Computed values

When a Ge dangling bond with three Ge back-bonds in the near-interface region of Ge(001) covered by GeO2 (0.9 Å into the Ge from interface 1, total charge 0, reaction: Ge-F + H2O → Ge-OH + HF) is calculated with r2SCAN meta-GGA (remark: one path at one site in one model; HSE06 and r2SCAN have different tops; not checked against measurements), the energy of the transition state with respect to a lone neutral passivated site and a free H2O molecule is 0.61 eV.

When a Si dangling bond backed by two O and one Si near the SiO2/Si(110) interface (1.4 Å into the amorphous SiO2 from interface 1, total charge 0, reaction: Si-F + H2O → Si-OH + HF) is calculated with RPBE (remark: one path at one site in one model; a route with other bond changes is lower; not checked against measurements), the energy of the transition state with respect to a lone neutral passivated site and a free H2O molecule is 1.98 eV.